Hf-doped InAs (F-43m, 5.6×10²⁰ cm⁻³, 3.12% of In sites substituted), periodically arranged neutral impurities, cell dimensions from r2SCAN+rVV10 for the undoped crystal, no spin-orbit interaction; LAK on r2SCAN geometries (remark: not checked against measurements; dopant states pin the Fermi level, so the carrier count is an estimate); mean energy of the minority-spin Hf d level in the conduction band above the valence band edge: 2.11 eV; lower edge of the minority-spin Hf d resonance in the conduction band relative to the valence band maximum: 1.92 eV; minority-spin Hf d CB-resonance top, E − E_VBM: 2.57 eV; electron filling of the minority-spin hafnium d level within the conduction band: 0.0 %; percentage of the minority-spin Hf d level in the conduction band residing on the Hf atom: 42 %
layered hexagonal (held flat) Al0.75Sc0.25N with Be on 2.08% of the cation sites and O on 2.08% of the anion sites, stress-free, one quasi-random Al35Sc12BeN47O cell; r2SCAN+rVV10; effective coordination number of aluminum: 4.6; average bond distance of Al to its bonded neighbors: 1.963 angstrom; effective coordination number of scandium: 4.9; average bond distance of Sc to its bonded neighbors: 2.103 angstrom; effective coordination number of beryllium: 2.2; average bond distance of Be to its bonded neighbors: 1.703 angstrom
interstitial C near the interface of SiO2 on 4H-SiC(1-100), 1.2 Å into the amorphous SiO2 from interface 2, bonded to 1 C + 3 Si at charge +2, bonded to 4 Si at charge -2, Fermi level at the VBM of 4H-SiC, against graphite; HSE06 (remark: one site in one model; includes a wider rearrangement of the stack; the defect moves or rebonds away from this site; not checked against measurements); defect formation energy E_f for q = +1: 1.35 eV; defect formation energy E_f for q = -1: 4.37 eV; defect formation energy E_f for q = -2: 7.53 eV
R3m-phase InGaZnO4 doped on the O site at I/(I + O) = 2.78 at.% (1.4×10²¹ I atoms/cm³), Ga and Zn separated into different layers, periodic neutral dopants, 1Ga+3Zn neighbor site, undoped r2SCAN lattice parameters, w/o SOC; HSE06 on r2SCAN geometries (remark: not checked against measurements); n/ND: 1; calculated intrinsic band gap of the host material: 2.995 eV
α-Al2O3, Si-on-Al substitution neighboring a Cl-on-O substitution, charge +1, spin 1/2, about C1 symmetry, nucleus: Si with 3 O at 1.68 to 1.73 Å and 1 Cl at 2.38 Å, part of the defect and with the most spin; PBEsol on HSE06 geometries (remark: this charge is never the stable one); ∫(ρ↑ − ρ↓) dV over the atom's Voronoi cell: 0.479 electrons
gallium nitride (GaN), Mn-on-Ga substitution neighboring a Be-on-Ga substitution, lowest-energy configuration for each charge state; HSE06 (remark: not checked against measurements); relaxation volume in charge state 0: -7.6 Å³; slope of the defect formation energy versus biaxial strain in the (001) plane (tensile positive) for charge state 0: 132 meV/%; strain sensitivity of the defect formation energy under [100] uniaxial tensile stress, signed minimum over orientations (q = 0): 1 meV/%; strain derivative of the defect formation energy for uniaxial stress along [100] (tensile strain positive), charge state 0, maximum over defect orientations: 67 meV/%
gallium arsenide (GaAs), Si-on-Ga substitution neighboring an O-on-As substitution, lowest-energy configuration for each charge state; DD-r2SCAN; relaxation volume at charge +2, Fermi level at the top of the valence band: -1.9 Å³; defect relaxation volume in charge state +2 at EF = E_CBM: 34.4 Å³; minimum dE_f/dε over defect orientations for biaxial tensile strain in the (001) plane, q = +2, EF at the VBM: -23 meV/%; upper bound over defect orientations of the formation energy change per unit tensile biaxial strain in the (001) plane, charge +2, Fermi level at VBM: 77 meV/%; strain derivative of the defect formation energy for uniaxial stress along [110] (tensile strain positive), charge state +2, EF at the VBM, minimum over defect orientations: -23 meV/%; upper limit over orientations of the formation energy vs. tensile strain slope, uniaxial stress along [110], charge +2, Fermi energy at the valence band edge: 88 meV/%
wurtzite ZnO [P63mc], N on O's site next to a vacancy of Zn, net spin 0 μB at charge +3 and 1 μB at charge +2, in a metastable form at charge +2; HISS (remark: it has rearranged away from the named sites; the same atoms are lower as another defect; one charge is never the lowest (negative U); such values missed their lab check); vertical electron photoionization energy of the defect in charge state +2: 3.30 eV; vertical transition energy for radiative hole capture, initial charge state +2: 0.16 eV
amorphous indium-zinc oxide (1:1 In:Zn), Zn atom (with a share of the trapped electrons; neighbours O at 1.87, 1.94 and 2.05 Å; nearest metal In at 2.71 Å; 2.23 Å from the defect) at an O vacancy (charge 0; the missing O was bonded to 1 In and 3 Zn; nearest metals In at 1.5 Å, Zn at 1.9 Å, Zn at 2.2 Å, Zn at 2.9 Å and Zn at 3.3 Å); HSE06 ΔSCF on r2SCAN geometries (remark: not checked against measurements; a learned potential made the glass); Zn 2p chemical shift in binding energy, referenced to the average of all Zn sites in the defect-free film: -0.07 eV
InGaZnO4 with an amorphous structure, Ga atom (bonded to 4 O; 3.91 Å from the defect) at an O vacancy with one H 2.2 Å away (charge -1; as H on metal; the missing O was bonded to 1 Ga and 2 Zn; the metals nearest to the vacant site are Zn at 1.6 Å, Ga at 1.7 Å, Zn at 1.7 Å, Zn at 2.7 Å and Zn at 3.3 Å); LAK on r2SCAN geometries (remark: such values missed their lab check; a learned potential made the glass; it may ionize in a larger cell; metals trap two of the electrons, and in HSE06 such forms are almost never as stable as charge +1); C_Q(⁷¹Ga): -21.4 MHz
amorphous-phase La2Hf2O7, one H2O molecule, static, min.-energy site, 1 cell, d(center–nearest atom) = 2.28 Å in pristine glass, min. contact d(H···O) = 1.76 Å; r2SCAN+rVV10 (remark: a learned potential made the glass; bonds of the glass change; for the intact gas, which may also react with the glass; the energy may include a settling of the glass; a lower site may be missing); total Bader charge of the molecule: -0.06 e; greatest distance between bonded atoms of the molecule: 1.002 angstrom; largest shift in position of a host atom: 0.56 angstrom; energy cost of deforming the glass: 0.52 eV
reaction Ru(cyclo[CH2CHCHCHCHCH])* → Ru* + cyclo[CH2CHCHCHCHCH]* on Ru(0001) precovered with 3.9 CO per nm², A = 1.02 nm²; rev-vdW-DF2 (remark: this method missed its lab check on clean surfaces' barriers; DFT didn't follow the whole path); activation barrier relative to the adsorbed reactant: 0.80 eV; reverse Ea relative to isolated adsorbed products: 1.26 eV
V_O–NH complex near the HfO2/Si(001) interface, 0.3 Å deep in a-HfO2 from interface 1 (top (001) surface of Si); TASK (remark: one site in one model; shallow levels aren't counted; the passivant doesn't stay bonded at the defect; includes a wider rearrangement of the stack; its depth differs with its charge); charge state of lowest formation energy with EF at the silicon valence band edge: 2 e; most stable charge state for a Fermi level at the Si conduction-band edge: 0.00 e
Zn at the Σ19 (331)[1-10] symmetric-tilt GB of fcc Cu, sitting substitutionally on Cu positions, solute excess counted as 0.9 solute atoms per nm²; PBEsol + Landauer transport (remark: the same calculation in r2SCAN missed its lab check on pure metals' clean boundaries; may not be converged); solute contribution to the specific grain boundary resistance: 0 fΩ m²; RA product: 0.252 fΩ m²; average reflection probability R: 22.6 %; Landauer conductance per unit area: 0.8963 ×10¹⁵ S/m²
cubic O3Y2 [Ia-3], missing Y atom neighboring a N-on-O substitution, charge +1, spin 1/2, on the Y site with 6 O at a mean 2.28 Å, about C1 symmetry, nucleus: Y with 6 O at 2.22 to 2.44 Å and 1 N at 2.94 Å, 2.94 Å from the atom with the most spin; HSE06; ∫(ρ↑ − ρ↓) dV over the atom's Voronoi cell: 0.006 electrons; site-projected net spin of p character (PAW sphere): -0.001 electrons; d-orbital spin population in the atom's PAW sphere: 0.006 electrons; f-projected spin magnetization within the atom's PAW sphere: 0.001 electrons
Si–N bond cleavage in the silicon nitride cluster model Si(NH2)2(OH)-NH2 by two HF molecules in aqueous solution, microsolvated by 3 additional H2O, c(preassociated etchant) = 1 mol/L, associative path; PBE0-D3(BJ)/SMD//B3LYP-D4 (remark: this method missed its lab check); Gibbs free energy of the product complex relative to the separated reactants at 25 °C: -117.6 kJ mol⁻¹
Ta solute atom in the Σ7 (321)/[-111] symmetric tilt GB in face-centred cubic Rh, Γ = 1/0.81 atoms/nm²; r2SCAN (remark: not checked against measurements; the host has moments that may be an artifact); FS segregation energy with the solute in its most stable site on either fracture surface, substitutional site in bulk Rh as zero (negative = bound): -0.32 eV
hydroxylated m-HfO2(-111) with 2.3 terminal OH, 2.3 bridging OH and 2.3 H2O per nm², surface Hf atom (bonded to 6 O, and to O of the adsorbate; 2.0 Å below the adsorbate-free surface's top heavy atom) beside intact adsorbed MoO2Cl2, adsorption density 0.76 nm⁻²; PBEsol ΔSCF on r2SCAN+rVV10 geometries (remark: its lab check passed, but had no case like this; its calibration, in a metal, may not carry over; a bond of the surface opens; less sure for a transition metal in a compound); binding energy Eb of the hafnium 4f7/2 level with respect to the vacuum level of the surface without adsorbates (calibrated to one measured line): 20.70 eV
AlN(0001) with 75% F coverage relative to the top-layer Al sites, surface Al atom (bonded to F and 3 N; 1.7 Å below the adsorbate-free surface's top heavy atom; one of 3 alike) beside intact adsorbed ZnEt2, adsorption density 1.00 nm⁻²; r2SCAN+rVV10 (remark: the slab has an unscreened polarization field; at best metastable, as a reacted form is lower; a bond of the surface opens); length of the Al–F bond: 1.66 angstrom; d_min(Al–N): 1.89 angstrom; maximum Al–N bond length: 1.92 angstrom
Rh(001)/P4mm-KNbO3(001)/Rh(001) junction in short circuit, 16 cation planes thick, ending in NbO2 below and KO above, fcc Rh strained to fit the film, abrupt single-domain model, polarized toward the top interface, reached by spontaneous reversal from the opposite polarity, at the interface that the polarization points toward; r2SCAN+rVV10 (remark: not checked against measurements); interface distance d from the film's terminal cations to the electrode's first atomic layer: 2.56 angstrom; first-layer buckling of the electrode: 0.30 angstrom; Bader charge per unit area of the electrode half nearer the interface: 0.56 e/nm²; average atoms-in-molecules (AIM) charge q(O) of the film's outermost oxygen: -1.12 e; maximum vertical offset Δz of the film's O from its outermost cations (positive toward the electrode): 0.19 angstrom
baddeleyite (O2Zr), Sc-on-Zr substitution neighboring a Sc-on-Zr substitution, charge -1, spin 1/2, about C1 symmetry, nucleus: Zr with 7 O at 2.05 to 2.24 Å, 2.24 Å from the atom with the most spin; PBEsol on HSE06 geometries (remark: this charge is never the stable one; the isotropic part is numerically unsure by about 3 MHz; the isotropic part lacks core polarization); ⁹¹Zr isotropic hyperfine coupling constant: 7.62 MHz
cleavage of Si2H6* into SiH3SiH2* + H* on a CoSi2(111) slab terminated by Si and pre-covered by 0.7 iPr-dad per nm², 1.49 nm² cell, iPr-dad: 1,4-diisopropyl-1,4-diazabutadiene; RPBE//rev-vdW-DF2 (remark: not checked against measurements); reaction energy relative to isolated adsorbed species, without coadsorbate interactions: -0.86 eV
reaction MoO2(acac)2* → MoO2(CH3C(O)CC(CH3)O)(acac)* + H* on Mo(110) precovered with 4.6 H per nm², 1.75 nm² cell, acac: acetylacetonate; rev-vdW-DF2 (remark: this method missed its lab check on clean surfaces' barriers); apparent activation barrier, referenced to the gas-phase reactant: -5.26 eV; coverage-induced shift of the transition-state energy from its clean-surface value, both relative to the gas phase: 0.15 eV
the reaction RuCl2(CO)* → RuCl(CO)* + Cl* on Al/Ru-terminated RuAl(110); r2SCAN+rVV10//rev-vdW-DF2 (remark: the same calculation in rev-vdW-DF2 missed its lab check; the slab's lower magnetic state isn't used); activation barrier relative to the adsorbed reactant: 0.10 eV
the transition state of the gas-phase silylation Co(Me-amd)2 + Si2H6 → Co(Me-amd)(SiH3) + SiH3N(C(CH3)(NCH3))(CH3), quartet path; Me-amd: N,N'-dimethylacetamidinate; ωB97X-D3(BJ); interatomic distance R(Co-N) of the cleaving bond: 2.05 angstrom; Mayer bond order of the breaking Co–N bond: 0.51; length of the breaking Si–Si bond: 2.40 angstrom; Mayer bond order of the breaking Si-Si bond: 0.85; length of the developing cobalt–silicon bond: 3.06 angstrom; Mayer bond order between the bond-forming Co and Si atoms: 0.13
amorphous indium gallium zinc oxide with an atomic ratio of In:Ga:Zn = 10:1:1, O atom (bonded to 3 In; 2.71 Å from the defect) at an O vacancy (charge 0; the missing O was bonded to 4 In; nearest metals In at 1.5 Å, In at 1.9 Å, In at 2.4 Å, In at 2.6 Å and In at 3.7 Å); r2SCAN (remark: such values missed their lab check; a learned potential made the glass; includes a lasting rearrangement of the glass); C_Q (e²qQ/h) of ¹⁷O: 4.39 MHz; EFG asymmetry parameter η: 0.54
nonpolar Pbcn phase of HfO2 with 6.25% cation-site Gd and 3.12% anion-site F substitution, zero stress, one Hf30Gd2O62F2 special quasirandom structure (SQS); r2SCAN+rVV10; effective coordination number of gadolinium: 5.9; average bond distance of Gd to its bonded neighbors: 2.261 angstrom; effective coordination number of hafnium: 5.8; average bond distance of Hf to its bonded neighbors: 2.081 angstrom; effective coordination number of oxygen: 2.9; average bond distance of O to its bonded neighbors: 2.084 angstrom
Si, O in an interstitial position neighboring Se on a lattice site, charge +1, spin 1/2, about Cs symmetry, nucleus: Si with 3 Si at 2.33 to 2.35 Å and 1 Se at 2.59 Å, with the most spin, mean of 2 alike; r2SCAN on HSE06 geometries (remark: probably depends on the cell's size; the isotropic part lacks core polarization); A_iso(²⁹Si): -66.1 MHz; ²⁹Si anisotropic hyperfine parameter b (with A∥ = a + 2b): -18.3 MHz
amorphous indium-zinc oxide (2:1 In:Zn), O atom (bonded to 2 In and 2 Zn; 3.82 Å from the defect) at interstitial H (charge -1; as a hydroxyl; nearest metals Zn at 2.3 Å, In at 2.5 Å, In at 2.7 Å, In at 2.8 Å and In at 2.9 Å); HSE06 on r2SCAN geometries (remark: such values missed their lab check; a learned potential made the glass; it may ionize in a larger cell; metals trap two of the electrons, and in HSE06 such forms are almost never as stable as charge +1); C_Q (e²qQ/h) of ¹⁷O: -2.73 MHz
4H-SiC(0001), with one H on each top Si atom, etch step (*C)2SiF2 + HF(g) + H2O(g) → (*C)SiF3 + *CH + H2O(g) (HF breaking the Si-C back bond, with H2O as the proton's relay; once the site has reacted with 1 HF), 0.98 nm² cell; HSE06-D3(BJ)//r2SCAN+rVV10 (remark: r2SCAN+rVV10 missed its lab check on barriers; a lower path may exist; on the hexagonally stacked one of this polytype's two terraces; other bonds change too); reverse barrier from the adsorbed products: 2.49 eV
amorphous-phase WO3, reaction W-O + H2S → W-SH + H-O of one molecule with one W-O bond, for one representative 2.02 Å W–O bond, attacked W coordinated by 5 O, leaving O by 2 W, W–O–W angle 170°; r2SCAN on r2SCAN+rVV10 geometries (remark: barely checked against measurements; a learned potential made the glass; its cells are open ones, with large voids; probably about 0.2 eV too low, to judge by coupled cluster on molecules; the search is unsure in glasses with a metal; the attacked bond doesn't fully break); transition-state energy relative to the gas-phase molecule and pristine glass: 0.66 eV
hexagonal BN, missing N atom neighboring a C-on-B substitution, at the measured lattice, charge -1, spin 1/2, about C1 symmetry, nucleus: B with 2 N at 1.41 to 1.45 Å and 1 C at 1.55 Å, 1.55 Å from the atom with the most spin; r2SCAN on HSE06 geometries (remark: this charge is never the stable one); e²qQ/h for ¹¹B: 4.03 MHz; ∫(ρ↑ − ρ↓) dV over the atom's Voronoi cell: 0.063 electrons